{"formula": "tetragonal ZrRu₂RhB", "sg": "P4/mmm, #123", "xc": "r²SCAN", "principal EFG component V_zz at the Zr site [×10²¹ V/m²]": -1.05, "zirconium electric field gradient (EFG) asymmetry parameter": 0.00, "magnitude of e²qQ/h at the Zr site [MHz]": 4.49, "highest-frequency Zr NQR line [MHz]": 1.35, "principal EFG component V_zz at the Ru site [×10²¹ V/m²]": -6.73, "ruthenium electric field gradient (EFG) asymmetry parameter": 0.86}
{"formula": "hexagonal MnNb₃Se₆", "sg": "P6₃22, #182", "xc": "r²SCAN", "principal EFG component V_zz at the Mn site [×10²¹ V/m²]": -2.60, "manganese electric field gradient (EFG) asymmetry parameter": 0.00, "magnitude of e²qQ/h at the Mn site [MHz]": 20.8, "highest-frequency Mn NQR line [MHz]": 6.23, "principal EFG component V_zz at the Se site [×10²¹ V/m²]": 5.78, "selenium electric field gradient (EFG) asymmetry parameter": 0.75}